Simulation summary

crystal	symmetry	theory	mean distance from the W site to its 12 nearest neighbours [Å]
WIr2	C2/m	r2SCAN	2.741